Calculated properties

N on O's site in amorphous Ga-Zn oxide (Ga:Zn = 2:1), at an O site originally bonded to Ga at 1.80 Å, Ga at 1.84 Å, Zn at 2.13 Å by hybrid DFT (HSE06) (remark: a learned potential made the glass; not checked against measurements, and a related check on crystals missed; one site in one model) → (1+/1−) level relative to the valence band maximum 1.54 eV
HfO₂ (#137), substitutional cadmium on the hafnium site (Cd(Hf)) by DD-RSH-CAM → (0/2−) level relative to the valence band maximum 2.22 eV, (0/2−) level's depth below the conduction band minimum 5.13 eV
ordered In₀.₅Al₀.₅P (#115), substitutional magnesium on the indium site (Mg(In)) by hybrid DFT (HSE06) (remark: may be too deep; not checked against measurements) → acceptor ionization energy (0/1−) 0.21 eV, (0/1−) level's depth below the conduction band minimum 2.06 eV
4H-SiC (P63mc), Cl on C's site next to Sc on Si's site, in its lowest form at each charge by hybrid DFT (HSE06) (remark: not checked against measurements) → (2+/1+) level relative to the valence band maximum 2.17 eV, pressure coefficient of the (+2/+1) charge transition level with respect to the valence band edge 8 meV/GPa, pressure derivative of the (+2/+1) level depth below the conduction-band minimum -6 meV/GPa
galena (PbS) (#225), substitutional rhodium on the lead site (Rh(Pb)) by hybrid DFT (HSE06) (remark: spin-orbit coupling matters here, and is left out; less sure for a partly filled d or f shell; a charge may not be stable; this method missed its lab check) → (0/2−) level relative to the valence band maximum 0.74 eV, (0/2−) level's depth below the conduction band minimum 0.06 eV
cubic ZnS, substitutional silicon on the sulfur site (Si(S)) by r2SCAN with HSE06 band edges + a polaron self-interaction correction (remark: may be too deep; the host's gap may be too narrow) → (1−/2−) level relative to the valence band maximum 2.63 eV, (1−/2−) level's depth below the conduction band minimum 0.75 eV
Mo atom dissolved interstitially in amorphous MgAl₂O₄, energetically preferred site of each cell, arithmetic mean over cells by HSE06 on r2SCAN geometries (remark: not checked against measurements; a learned potential made the glass) → (4+/3+) level relative to the valence band maximum 2.24 eV, (3+/2+) level relative to the valence band maximum 3.28 eV, (2+/1+) level relative to the valence band maximum 3.57 eV, (1+/0) level relative to the valence band maximum 4.37 eV
wurtzite AlN (#186), defect pair of substitutional sulfur on the nitrogen site and substitutional zinc on the aluminum site (S(N)–Zn(Al)), energetically preferred configuration in each charge state by DD-r2SCAN (remark: not checked against measurements) → (1+/0) level relative to the valence band maximum 0.81 eV, pressure coefficient of the (+1/0) charge transition level with respect to the valence band edge -4 meV/GPa, pressure derivative of the (+1/0) level depth below the conduction-band minimum 48 meV/GPa
zinc-blende Si₀.₅Ge₀.₅ (#216), defect pair of substitutional phosphorus on the silicon site and a silicon-site vacancy (P(Si)–V(Si)), ordered-alloy cell, N↑ − N↓ equivalent to 2 μB with defect charge -1 and 1 μB with defect charge -2 by DD-r2SCAN (remark: the same atoms are lower as another defect; the spin is unsure) → (1−/2−) level relative to the valence band maximum 0.84 eV, (1−/2−) level's depth below the conduction band minimum 0.26 eV
HfZrO4 (Pc), interstitial O, net spin 0 μB at charge 0 and 1 μB at charge -1 by DD-r2SCAN (remark: one charge is never the lowest (negative U)) → acceptor ionization energy (0/1−) 3.11 eV, (0/1−) level's depth below the conduction band minimum 3.22 eV
tetragonal SrTiO₃ (#140), titanium-site vacancy (V(Ti)), total magnetization (μB): 1 for q = -1, 0 for q = -2, metastable minimum for q = -1 by DFT (r2SCAN) (remark: one charge is never the lowest (negative U); one charge would lose its carrier to a band; depends on the cell's size; the host itself traps this carrier about as well; may include a distortion of the host itself; this method missed its lab check) → (1−/2−) level relative to the valence band maximum -0.12 eV, (1−/2−) level's depth below the conduction band minimum 2.42 eV
cubic Sc2O3 (Ia-3), Nb on Sc's site, on the 8a site with 6 O neighbours at a mean 2.12 Å by hybrid DFT (HSE06) (remark: less sure for a partly filled d or f shell; a charge may not be stable; the host's gap may be too narrow) → (1−/2−) level relative to the valence band maximum 5.62 eV, (1−/2−) level's depth below the conduction band minimum 0.09 eV
GaAlSb2 (P-4m2), H on Sb's site, an ordered alloy by DD-RSH-CAM (remark: spin-orbit coupling matters here, and is left out; a charge may not be stable) → acceptor ionization energy (0/1−) 0.64 eV, (0/1−) level's depth below the conduction band minimum 0.52 eV, (1−/2−) level relative to the valence band maximum 0.74 eV, (1−/2−) level's depth below the conduction band minimum 0.42 eV
wurtzite GaN, defect pair of substitutional manganese on the gallium site and hydrogen in an interstitial position (Mn(Ga)–Hᵢ), net magnetization 3 μB (q = +2), 4 μB (q = +1) by hybrid DFT (HSE06) (remark: the pair isn't bound at some charges) → (2+/1+) level relative to the valence band maximum 0.25 eV, (2+/1+) level's depth below the conduction band minimum 2.97 eV
ordered Sc₀.₁₂₅Al₀.₈₇₅N (#8), substitutional gold on the scandium site (Au(Sc)), atomically ordered alloy by DD-RSH-CAM (remark: spin-orbit coupling matters here, and is left out; less sure for a partly filled d or f shell; the carriers may be the host's own; a charge may not be stable) → (2+/1+) level relative to the valence band maximum 0.59 eV, (2+/1+) level's depth below the conduction band minimum 5.41 eV
Al₇BN₈ (#8), substitutional carbon on the nitrogen site (C(N)), ordered alloy, Wyckoff position 2a, neighbors: 1 B + 3 Al, mean distance 1.83 Å by DD-RSH-CAM (remark: an unsure finite-size correction; this method missed its lab check) → (5+/3+) level relative to the valence band maximum 1.12 eV, (5+/3+) level's depth below the conduction band minimum 4.78 eV
alpha-quartz SiO₂, defect pair of substitutional carbon on the oxygen site and substitutional tin on the silicon site (C(O)–Sn(Si)), energetically preferred configuration in each charge state by DFT (r2SCAN) (remark: the spin is unsure; its two charges lie on unlike sites or axes; not checked against measurements) → acceptor ionization energy (0/1−) 3.43 eV, pressure coefficient of the (0/-1) charge transition level with respect to the valence band edge 9 meV/GPa, pressure derivative of the (0/-1) level depth below the conduction-band minimum 84 meV/GPa
antimony atom replacing selenium in a free-standing 1T-ZrSe₂ monolayer by rev-vdW-DF2 (remark: a carrier spreads over the cell; its spin or shape changed in this method; such values missed their lab check) → (2+/1+) level relative to the valence band maximum -0.09 eV, (2+/1+) level's depth below the conduction band minimum 0.55 eV, position of the +2/+1 defect transition level relative to E_vac -5.85 eV
β-Si₃N₄, defect pair of substitutional germanium on the silicon site and a nitrogen-site vacancy (Ge(Si)–V(N)), energetically preferred configuration in each charge state by hybrid DFT (HSE06) (remark: its two charges lie on unlike sites or axes; not checked against measurements) → acceptor ionization energy (0/1−) 2.96 eV, pressure coefficient of the (0/-1) charge transition level with respect to the valence band edge -2 meV/GPa, pressure derivative of the (0/-1) level depth below the conduction-band minimum 16 meV/GPa
diamond cubic Si (#227), defect pair of indium at a substitutional site and nickel in an interstitial position (In(Si)–Niᵢ), energetically preferred configuration in each charge state by DD-r2SCAN → (1+/0) level relative to the valence band maximum 0.15 eV, pressure coefficient of the (+1/0) charge transition level with respect to the valence band edge -1 meV/GPa, pressure derivative of the (+1/0) level depth below the conduction-band minimum -16 meV/GPa
an extra Ga atom in amorphous Zn2SiO4, mean over cells' lowest sites by DD-PBE0 on r2SCAN geometries (remark: not checked against measurements; a learned potential made the glass; a charge between them is left out, as it didn't stay on the guest) → (3+/1+) level relative to the valence band maximum 3.58 eV
antimony atom replacing selenium in a free-standing 1T-SnSe₂ monolayer by dielectric-dependent range-separated hybrid r2SCAN (remark: depends on the cell's size; one charge is never the lowest (negative U); such values missed their lab check) → acceptor ionization energy (0/1−) 1.61 eV, (0/1−) level's depth below the conduction band minimum 0.75 eV, position of the 0/-1 defect transition level relative to E_vac -5.44 eV
luzonite-type Ga₀.₇₅Al₀.₂₅As, substitutional chromium on the gallium site (Cr(Ga)), atomically ordered alloy by r2SCAN with HSE06 band edges (remark: less sure for a partly filled d or f shell; this method missed its lab check) → (1+/0) level relative to the valence band maximum 0.37 eV, donor ionization energy (1+/0) 1.30 eV, acceptor ionization energy (0/1−) 0.90 eV, (0/1−) level's depth below the conduction band minimum 0.77 eV
orthorhombic GeSe, substitutional gold on the germanium site (Au(Ge)) by r2SCAN+rVV10 with HSE06 band edges (remark: spin-orbit coupling matters here, and is left out; less sure for a partly filled d or f shell; may be too deep; only probably shallow; this method missed its lab check) → acceptor ionization energy (0/1−) 0.06 eV, (0/1−) level's depth below the conduction band minimum 1.30 eV
Mg3CdTe4 (P-43m), Al on Cd's site, an ordered alloy by DD-RSH-CAM (remark: spin-orbit coupling matters here, and is left out; this method missed its lab check) → (1+/1−) level relative to the valence band maximum 2.94 eV, (1+/1−) level's depth below the conduction band minimum 0.42 eV
Al interstitial within a freestanding 2H-MoSe₂ monolayer by r2SCAN+rVV10 (remark: the same atoms are lower as another defect; its charges may be different centres; such values missed their lab check) → (1+/0) level relative to the valence band maximum 0.25 eV, donor ionization energy (1+/0) 1.32 eV, position of the +1/0 defect transition level relative to E_vac -5.33 eV, acceptor ionization energy (0/1−) 0.99 eV, (0/1−) level's depth below the conduction band minimum 0.58 eV, position of the 0/-1 defect transition level relative to E_vac -4.59 eV
Si₂CN₄ (#41), substitutional rhenium on the carbon site (Re(C)) by r2SCAN with HSE06 band edges (remark: spin-orbit coupling matters here, and is left out; less sure for a partly filled d or f shell; the carriers may be the host's own; a charge may not be stable; the host's gap may be too narrow) → (1−/2−) level relative to the valence band maximum 4.43 eV, (1−/2−) level's depth below the conduction band minimum 1.34 eV
rhombohedral YOF, nickel in an interstitial position (Niᵢ) by G0W0@r2SCAN + r2SCAN relaxation energies (remark: a lower state may be missing; less sure for a partly filled d or f shell; the host's gap may be too narrow; not converged with the cell's size; not checked against measurements) → (1+/0) level relative to the valence band maximum 5.19 eV
1T-HfS₂, substitutional copper on the hafnium site (Cu(Hf)) by hybrid DFT (HSE06) (remark: less sure for a partly filled d or f shell; a charge may not be stable; a lower state may be missing; this method missed its lab check) → (2−/3−) level relative to the valence band maximum 1.67 eV, (2−/3−) level's depth below the conduction band minimum 0.20 eV
zinc-blende GaAs (#216), substitutional tantalum on the gallium site (Ta(Ga)), net magnetization 0 μB (q = +2), 1 μB (q = +1) by DD-r2SCAN → (2+/1+) level relative to the valence band maximum 0.16 eV, (2+/1+) level's depth below the conduction band minimum 1.19 eV
c-BN, zinc in an interstitial position (Znᵢ) by G0W0@r2SCAN + r2SCAN relaxation energies (remark: a lower state may be missing; the guest may have taken a host atom's site; not converged with the cell's size; the host's gap may be too narrow; not checked against measurements) → (2+/0) level relative to the valence band maximum 2.95 eV, (0/2−) level relative to the valence band maximum 5.55 eV
α-Al2O3 (R-3c), C on Al's site, net spin 2 μB at charge +3 and 1 μB at charge +2 by DD-r2SCAN → (3+/2+) level relative to the valence band maximum 1.31 eV, (3+/2+) level's depth below the conduction band minimum 8.84 eV